Computed values

[RPBE//rev-vdW-DF2] reaction cyclo[CH(Si)CHCHCHCH]* → (Cp)* + Si* on Si-terminated IrSi(011) (axes b < a < c) (remark: not checked against measurements): reaction energy (each species adsorbed separately) = 0.03 eV
[PBEsol (partly with r2SCAN force constants) + T-matrix and Boltzmann transport] β-SiC, vanadium dopant on a carbon site, charge +3, V relaxed off the site, like an interstitial beside a vacancy, no free-carrier scattering, 1e20 defects/cm³ (remark: the same calculation in r2SCAN missed its lab check on dopants that give free carriers; the defect's scattering is probably a little low; may not be converged in the phonon mesh): lattice thermal conductivity at 300 K (with only the defect's force-constant change) = 162 W/(m K)
[HSE06 on r2SCAN geometries] amorphous In-Ga oxide (In:Ga = 1:5), O atom (bonded to 3 Ga; 2.46 Å from the defect) at an O vacancy (charge +2; the missing O was bonded to 3 Ga; nearest metals Ga at 1.7 Å, Ga at 2.1 Å, Ga at 2.2 Å, Ga at 2.4 Å and Ga at 3.2 Å) (remark: such values missed their lab check; a learned potential made the glass): quadrupole coupling C_Q of ¹⁷O = 4.08 MHz
[scalar-relativistic PBE0] neutral V atom interacting with a neutral Au atom in vacuum, lowest electronic state found, relative to the separate atoms (remark: not checked against measurements): interaction energy (2.2 Å apart) = -1.882 eV
[transition-state theory on r2SCAN+rVV10] amorphous Al2O3 with 7.2×10¹⁴ OH/cm², reaction O-H* + HfI4 → O-HfI3* + HI, 1.11 nm² cell, gas at 10 Pa (remark: not checked against measurements; one patch of a glass that a learned potential made; other bonds change too; the slab has a lower form): Arrhenius activation energy of desorption of the gaseous product (250 °C) = 0.40 eV, log10 of the prefactor of desorption of the gaseous product in s⁻¹ (250 °C) = 15.1, log10 of the rate constant of desorption of the gaseous product in s⁻¹ (250 °C) = 11.2
[rev-vdW-DF2] reaction Ru(PhEt)(chd)* → Ru(cyclo[C(CHCH3)CHCHCHCHCH])(chd)* + H* on Ru(0001) precovered with 1.3 PhEt per nm², 1.59 nm² cell, PhEt: ethylbenzene, chd: 1,3-cyclohexadiene (remark: this method missed its lab check on clean surfaces' barriers): activation barrier from the adsorbed reactant = 0.36 eV, energy of the transition state less that on the clean surface, both relative to the gas = 0.76 eV
[DFT (PBEsol)] (411) TB in C11b WSi2 (remark: not checked against measurements; the cut leaves faces that lie above the crystal's plain ones): work of separation = 4.03 J/m²
[r2SCAN meta-GGA] beta-Si3N4, germanium dopant on a nitrogen site (Ge_N), on the N site with 3 Si neighbours at a mean 1.73 Å, net spin 0 μB at charge +3 and 1 μB at charge +2, in a metastable form at charge +3 (remark: one charge is never the lowest (negative U); one vibration describes it poorly; one charge would lose its carrier to a band; from an extrapolated curve; such barriers missed their lab check, and real ones can be far lower): Marcus capture barrier (hole capture at charge +2) = 0.62 eV
[scalar-relativistic MP2] neutral Xe atom interacting with a neutral Tl atom in vacuum, lowest electronic state found, classical scattering by the repulsive part of the potential, by centre-of-mass energy (remark: not checked against measurements; less sure, as one determinant describes the pair poorly): momentum-transfer cross section (at 1000 eV) = 2.37 Å², momentum-transfer cross section (at 3000 eV) = 1.32 Å²
[LC-ωPBE-D3(BJ)/SMD//B3LYP-D4] the aqueous oxidation of the Si-Si bond of Si(SiH3)2(OH)-SiH3 (a cluster model of silicon) by H2O2 with H3O⁺, 3 further explicit waters, etchant at 1 mol/L, its parts already together, one-step oxidation (remark: this method missed its lab check): Gibbs energy of the reactant complex relative to the separated reactants (25 °C) = 14.4 kJ/mol, Gibbs energy of the transition state relative to the separated reactants (2 Si-O bonds form, Si-Si breaks, O-O breaks and 3 H transfers, 25 °C) = 139.5 kJ/mol, Gibbs energy of the product complex relative to the separated reactants (25 °C) = -505.7 kJ/mol
[r2SCAN with HSE06 band edges] Dy2O3 (Ia-3), interstitial P (remark: a lower state may be missing): highest stable charge = 5 e, lowest stable charge = -3 e
[transition-state theory on rev-vdW-DF2//r2SCAN+rVV10] methylated amorphous SiO2 with 2.8 Si-CH3/nm² and 1.4 OH/nm² (model of SiOCH), reaction Ru(tmm)(CO)3 → Ru(tmm)(CO)2* + CO (Ru(tmm)(CO)3 = tricarbonyl(trimethylenemethane)ruthenium) at a full inhibitor layer of methanesulfonic acid (bound by MeSO3H + OH* → CH3SO3* + H2O; 0.7 per nm²), 1.45 nm² cell, gas at 10 Pa (remark: not checked against measurements; one patch of a glass that a learned potential made; the slab may have a lower form; with estimated vibrations): log10 of the net rate per site in s⁻¹, ignoring competing reactions (150 °C) = -18.4, log10 of the net rate per site in s⁻¹, ignoring competing reactions (250 °C) = -15.0, log10 of the net rate per site in s⁻¹, ignoring competing reactions (350 °C) = -12.7
[r2SCAN meta-GGA] 2H-AlN, hydrogen dopant on a nitrogen site (H_N), charge -1, 1 unpaired electron, H relaxed off the site, like an interstitial beside a vacancy: distance from H to Al (the nearest Al among the neighbors of H and of its starting site) = 1.69 Å, stretching force constant between H and Al (the nearest Al among the neighbors of H and of its starting site) = 4.9 eV/Å², distance from H to Al (the 2nd nearest Al among the neighbors of H and of its starting site) = 1.92 Å, stretching force constant between H and Al (the 2nd nearest Al among the neighbors of H and of its starting site) = 0.3 eV/Å², distance from H to Al (the 3rd nearest Al among the neighbors of H and of its starting site) = 1.94 Å, stretching force constant between H and Al (the 3rd nearest Al among the neighbors of H and of its starting site) = 0.1 eV/Å²
[r2SCAN ΔSCF on HSE06 geometries] HfO2 film on the In-terminated InP(001) substrate, O atom (bonded to 3 Hf at 2.13 to 2.20 Å and 1 In at 2.27 Å; 2.3 Å into the amorphous HfO2 from the interface) in a stack (remark: atoms' shifts narrowly missed their lab check; one small model of the interface): core-level O 1s binding-energy shift (relative to the mean line inside the amorphous HfO2) = -0.31 eV
[PBE0-D3(BJ)] gas-phase reaction Se(tBu)2 → Se(tBu) + tBu: bond dissociation enthalpy at 298 K = 221.1 kJ/mol, reaction entropy at 298 K and 1 bar = 204 J/(mol K)
[HISS] N dangling bond (backed by three Ga) with O in place of the N near the interface of Al2SiO5 on GaN(0001), 1.2 Å into the GaN from interface 2, the N face, (000-1), of GaN against Al2SiO5 (remark: one site in one model; not checked against measurements): passivation reaction energy (negative if exothermic) exchanging atoms with O2 molecules and N2 molecules (Fermi level at mid-gap of GaN) = -4.41 eV